[r2SCAN] monoclinic YCuSi3 (space group P2/m, #10): nearest neighbours (Cu–Si) = 2.30 Å, nearest neighbours (Si–Si) = 2.33 Å, nearest neighbours (Y–Si) = 2.97 Å
[r2SCAN] cubic Co3Ge7 (space group Im-3m, #229): nearest neighbours (Co–Ge) = 2.45 Å
[r2SCAN] orthorhombic NaCuHfSeS2 (space group Cmcm, #63): quadrupole coupling size (Cu) = 6.84 MHz, highest NQR line (Cu) = 3.50 MHz, field gradient Vzz (Hf) = 13.6 ×10²¹ V/m², field gradient's asymmetry (Hf) = 0.15, quadrupole coupling size (Hf) = 1109 MHz, highest NQR line (Hf) = 237 MHz
[r2SCAN] monoclinic Sr2Ir2Sn (space group C2/c, #15): electrons per atom (filled shells, Ir 5d) = 8.4, band centre from the Fermi level (filled shells, Ir 5d) = -2.30 eV, electrons per atom (filled shells, Sn 5s) = 1.6, band centre from the Fermi level (filled shells, Sn 5s) = -7.73 eV, electrons per atom (filled shells, Sn 5p) = 3.1, band centre from the Fermi level (filled shells, Sn 5p) = -2.90 eV
[r2SCAN] monoclinic Ag2Zn2Ga3 (space group C2/m, #12): formation energy = 0.07 eV per atom
[r2SCAN] hexagonal Ag7Zn2 (space group P-62m, #189): volume = 16.6 Å³ per atom
[r2SCAN] orthorhombic Ru2Si3: elastic constant (C11) = 353 GPa, elastic constant (C12) = 146 GPa, elastic constant (C13) = 120 GPa, elastic constant (C22) = 409 GPa, elastic constant (C23) = 135 GPa, elastic constant (C33) = 391 GPa
[r2SCAN] triclinic SrSe2O5 (space group P-1, #2): bulk modulus = 33 GPa